When monoclinic NaNiSe2 [C2/c] (under biaxial strain of -1% in the (001) plane) is calculated with DFT-PBEsol, the average volume per atom is 20.4 A^3/atom.